At the PBEsol level, a (0 1 0)-oriented CrV3 surface (Immm) (4.1 Å thick film) shows a γ_surf of 2.90 J m-2.

According to LDA, a (1 1 1)-oriented Rh3Ti surface (Pm-3m) (11.0 Å thick film) (remark: doubtful: it includes the strain energy of another functional's geometry) has a γ_surf of 2.62 J m-2.

According to vdW-DF-C09, a (10-10)-oriented CdPb2Se3 surface (P-3m1) (10.9 Å thick film) (remark: doubtful: it includes the strain energy of another functional's geometry) has a γ_surf of 0.66 J m-2.

According to r2SCAN+SOC, a (1 0 0)-oriented ZnMgSrGe2 surface (I-4m2) (8.8 Å thick film) has a γ_surf of 0.89 J m-2.

According to HSE12, a (11-20)-oriented AgCl surface (R3m) (8.4 Å thick film) (remark: doubtful: it includes the strain energy of another functional's geometry) has a γ_surf of 0.20 J m-2.

According to LDA, a (10-10)-oriented In3NiPd surface (P-3m1) (11.5 Å thick film) (remark: doubtful: it includes the strain energy of another functional's geometry) has a γ_surf of 1.55 J m-2.

At the HSEsol level, a (1 0 0)-oriented CuTi2H2 surface (I4/mmm) (7.8 Å thick film) (remark: doubtful: it includes the strain energy of another functional's geometry) shows a γ_surf of 2.05 J m-2.

According to PET-OMAD-S (machine-learned potential), a (11-20)-oriented Sn7Ti10 surface (P-31m) (8.1 Å thick film) has a γ_surf of 1.67 J m-2.

According to r²SCAN, a (1 1 0)-oriented CrNb3 surface (Fm-3m) (4.5 Å thick film) has a γ_surf of 2.30 J m-2.

At the r2SCAN+rVV10 level, a (1 1 0)-oriented Co4RuZr5 surface (P4/mmm) (9.0 Å thick film) (remark: doubtful: it includes the strain energy of another functional's geometry) shows a γ_surf of 2.27 J m-2.

According to PBEsol, a (10-10)-oriented InIrHf surface (P-62m) (15.5 Å thick film) has a γ_surf of 2.00 J m-2.

At the r²SCAN level, a (1 0 1)-oriented V2La3N6 surface (I4/mmm) (11.4 Å thick film) shows a γ_surf of 1.29 J m-2.

According to PBEsol, a (1 0 0)-oriented AlCu2BSe4 surface (I-4) (8.1 Å thick film) (remark: doubtful: the cells may differ in a second way, such as a distortion that only some of them made, so their differences needn't come from the stated change) has a γ_surf of 0.86 J m-2.

At the LDA level, a (11-20)-oriented PdVS2 surface (P-6m2) (7.7 Å thick film) (remark: doubtful: it includes the strain energy of another functional's geometry) shows a γ_surf of 1.40 J m-2.

At the LDA level, the (100) surface of Cu5Al2Si (I4/mmm) (9.4 Å film) (remark: doubtful: it includes the strain energy of another functional's geometry) shows a γ_surf of 1.55 J m-2.

At the r²SCAN level, a (10-10)-oriented NiPtFe2 surface (R-3m) (4.5 Å thick film) (remark: doubtful: it includes the strain energy of another functional's geometry) shows a γ_surf of 1.93 J m-2.

At the HISS+SOC level, a (1 0 0)-oriented NiHfGe2 surface (P4/nmm) (7.6 Å thick film) (remark: doubtful: it includes the strain energy of another functional's geometry) shows a γ_surf of 1.79 J m-2.

According to r2SCAN+SOC, the (11-20) surface of Hf4GePN2 (P-6m2) (8.2 Å film) (remark: doubtful: it includes the strain energy of another functional's geometry) has a γ_surf of 1.87 J m-2.

At the N12 level, a (1 1 0)-oriented ordered SnS0.5SeTe0.5 surface (Imm2) (16.3 Å thick film) (remark: doubtful: it includes the strain energy of another functional's geometry) shows a γ_surf of 0.15 J m-2.

At the HSE06 level, a (1 0 0)-oriented WTi2CaO8 surface (C2/m) (10.5 Å thick film) shows a γ_surf of 0.60 J m-2.

When GaP (F-43m) is measured, the surface energy is 2.6 J/m² (single crystal, (100) face, indentation bend fracture). At the rSCAN level, the (001) surface of rock-salt GaP (Fm-3m) (7.6 Å film) (remark: doubtful: it includes the strain energy of another functional's geometry) shows a γ_surf of 0.52 J m-2.

At the PET-MAD-S 1.6 (machine-learned potential) level, a (0 1 0)-oriented HgCu2GeSSe3 surface (Cm) (4.0 Å thick film) shows a γ_surf of 0.42 J m-2.

At the HSEsol level, the (100) surface of Mg2Zn2Al (P4/mbm) (16.5 Å film) (remark: doubtful: it includes the strain energy of another functional's geometry) shows a γ_surf of 1.08 J m-2.

At the r²SCAN level, a (1 0 0)-oriented Ir4Fe5 surface (I4/mmm) (7.8 Å thick film) shows a γ_surf of 2.84 J m-2.

According to SCAN+rVV10, a (1 0 0)-oriented Ga3NAsSb surface (Imm2) (7.5 Å thick film) (remark: doubtful: it includes the strain energy of another functional's geometry) has a γ_surf of 0.52 J m-2.

According to r2SCAN+D3(BJ)-ATM, a (1 0 0)-oriented AlCa2F8 surface (C2/m) (4.4 Å thick film) has a γ_surf of 0.78 J m-2.

According to r2SCAN+D3(BJ), a (11-20)-oriented CdBaOS surface (P63mc) (6.3 Å thick film) (remark: doubtful: it includes the strain energy of another functional's geometry) has a γ_surf of 0.72 J m-2.

At the MACE-MPA-0 (machine-learned potential) level, a (1 1 0)-oriented Al2Rh3Mo surface (P4/mmm) (4.0 Å thick film) shows a γ_surf of 2.12 J m-2.

According to PBEsol, a (1 1 0)-oriented In2Ag2Au7 surface (C2/m) (12.4 Å thick film) (remark: doubtful: the cells may differ in a second way, such as a distortion that only some of them made, so their differences needn't come from the stated change) has a γ_surf of 0.89 J m-2.

According to r2SCAN+D3(BJ)-ATM, a (1 0 0)-oriented SnZrO4 surface (I-4m2) (9.9 Å thick film) has a γ_surf of 1.34 J m-2.

According to LDA, a (10-10)-oriented Al6IrSi2 surface (P-62m) (11.5 Å thick film) (remark: doubtful: it includes the strain energy of another functional's geometry) has a γ_surf of 1.05 J m-2.

At the PBEsol level, the (11-20) surface of Nb2CSi (P63/mmc) (8.0 Å film) shows a γ_surf of 2.73 J m-2.